Computed values

RPBE//r²SCAN+rVV10 run on silicon (100) surface in the 2×1 reconstruction with one fluorine atom at each end of every dimer, etch step (*Si)2(*SiF)SiF → the surface without it + SiF2(g) (SiF2 leaving, with its neighbour's F; doped with P; P in place of a subsurface Si, two bonds from the site), simulation cell of 1.18 nm² (remark: r2SCAN+rVV10 missed its lab check on desorption; a state is metallic, and so sensitive to the k-mesh; for the first to leave a perfect terrace; for very heavy doping, and the dopant's effect is uncertain by about 0.1 eV) finished: reaction energy ΔE with the products at infinite separation = 3.11 eV
HISS run on B_Si–H complex near the interface of HfO2/SiO2 on Si0.75Ge0.25(001) strained to Si, Si0.75Ge0.25 side, 7.3 Å from interface 1, i.e. the upper (001) face of Si0.75Ge0.25 meeting SiO2 (remark: one site in one model; one charge is only metastable; the passivant doesn't stay bonded at the defect; the same calculation in HSE06 missed its lab check) finished: E(0/-2) − EV, with EV of Si0.75Ge0.25 = 1.43 eV, E(-1/-2) − EV, with EV of Si0.75Ge0.25 = 1.41 eV
HSE06 + one-dimensional multiphonon theory run on anatase (titanium(IV) oxide), Bi at the Ti position, spin state with total moment 1 μB for defect charge 0 and 0 μB for defect charge -1 (remark: one charge is never the lowest (negative U); other routes probably dominate; depends on where the coupling is taken; such values missed their lab check badly, and real capture can be far faster) finished: electron capture cross-section σn at 300 K via direct multiphonon emission, defect charge q = 0 before capture = 3.8e-19 cm², electron capture cross-section σn at 150 K via direct multiphonon emission, defect charge q = 0 before capture = 4.7e-19 cm², electron capture cross-section σn at 450 K via direct multiphonon emission, defect charge q = 0 before capture = 3.6e-19 cm², electron trapping coefficient at 300 K via direct multiphonon emission, trap charge state 0 prior to capture = 4.8e-12 cm³/s, thermal activation energy of σn near 300 K, electron capture at q = 0 = 0.00 eV
HISS run on bixbyite diindium trioxide (No. 206), F at the O position neighboring a vacancy on the In sublattice, In site with O coordination number 6 and average bond distance 2.19 Å, supercell moment 1 μB for charge -1, 0 μB for charge -2 (remark: one charge is never the lowest (negative U)) finished: ΔQ in the one-dimensional configuration coordinate diagram (-1/-2) = 3.43 amu^½ Å, largest shift in atomic position between the relaxed -1 and -2 charge states = 0.18 Å
r²SCAN+rVV10 run on bare (0001) surface of α-Al2O3, band of the symmetric N-C stretch of CH3 bonded to N (mixed with the rock of CH3 bonded to N; one mode per cell) at the reacting site after the step SiMe3(NMe2) → SiMe3* + NMe2*, in-plane cell area of 1.4 nm² (remark: other bonds also changed, which the equation doesn't show; the product may have lower forms) finished: relative contribution of the named vibration to the band = 70 %
r²SCAN+rVV10 run on single Mo adatom on monolayer h-BN under 1.5% of biaxial tension finished: closest B separation at the diffusion saddle point (lowest-barrier hop) = 3.00 Å, saddle-point height over the outermost atom of the clean surface, lowest-energy hopping path = 2.96 Å, atoms-in-molecules (AIM) charge at the saddle point of the minimum-barrier hop = 0.07 e, Hirshfeld spin moment (absolute value) of the diffusing adatom at the top of the lowest hopping barrier = 5.68 Bohr magnetons
r²SCAN with HSE06 band edges run on inverse spinel dizinc stannate (No. 91), Mg at the Sn position (remark: the host's gap may be too narrow; the carriers probably lie mostly on the host's atoms) finished: (-/0) acceptor level above the valence band = 1.21 eV, (-/0) acceptor level below the conduction band = 2.06 eV, (2-/-) double acceptor level above the valence band = 1.75 eV, (2-/-) double acceptor level below the conduction band = 1.52 eV
DD-PBE0 on HSE06 geometries run on m-hafnium(IV) oxide, In at the Hf position neighboring Si at the Hf position, charge 0, spin 1/2, about C1 symmetry, nucleus: Hf with 7 O at 2.03 to 2.25 Å, 2.22 Å from the atom with the most spin (remark: a lower, rearranged state exists) finished: Voronoi atomic spin population ρ = -0.014 electrons
DD-r²SCAN run on monoclinic gallium sesquioxide, Se at the O position, O site with Ga coordination number 4 and average bond distance 2.01 Å, supercell moment 0 μB for charge +6, 1 μB for charge +5 (remark: it has rearranged away from the named sites; one charge is never the lowest (negative U); an unsure charge correction; the host also self-traps holes; from an extrapolated curve; such barriers missed their lab check, and real ones can be far lower) finished: activation barrier for capture of a hole at charge +5, Marcus model = 0.01 eV
binary-encounter-Bethe (BEB) theory on G0W0 levels//ωB97X-D3(BJ) run on gaseous AlMe2Et, name: ethyldimethylaluminium (remark: this method missed its lab check) finished: maximum of the total ionization cross section σ_ion(E) for electron collisions = 16.3 Å²
HISS run on α-quartz SiO2 (P3221), P on Si's site next to interstitial O, net spin 1 μB at charge 0 and 0 μB at charge -1, in a metastable form at charge 0 (remark: one vibration describes it poorly; such values missed their lab check) finished: Huang–Rhys factor S for relaxation in charge state 0 from the geometry of charge state -1 = 63, effective harmonic phonon energy of the q = 0 potential energy curve in the 0/-1 configuration coordinate diagram = 31 meV, Huang–Rhys factor S for relaxation in charge state -1 from the geometry of charge state 0 = 44, effective harmonic phonon energy of the q = -1 potential energy curve in the 0/-1 configuration coordinate diagram = 48 meV, PL FWHM (0 K, electron capture, initial charge 0) = 0.61 eV, emission bandwidth at 0 K for hole capture by a center of charge -1 = 0.61 eV
DFT-HSE06 run on monoclinic zirconium(IV) oxide, Cd at the Zr position, q = -1, S = 1/2, approximately C1 symmetry (remark: this charge is never the stable one) finished: spin population summed over all Cd atoms = 0.02 electrons, spin population summed over all O atoms = 1.01 electrons, spin population summed over all Zr atoms = -0.03 electrons